With TM, we obtain for a P_I⁰ center in Ba2PI (R-3m) (28 atoms per supercell, pure elements as reference) (remark: doubtful: it includes the strain energy of another functional's geometry) a formation energy of 4.32 eV.
With DFT-PBEsol, we obtain for the (110) surface of GaAlNP (Pmc21) (6.1 Å film) an ionization potential of 5.69 eV.